Compound & Symmetry & Functional & Hole effective mass m$_h$* harmonically averaged over directions [m_e] \\
\hline
trigonal ordered Mg$_{0.125}$Zn$_{0.875}$S & P3m1, #156 & DFT-PBE & 0.465 \\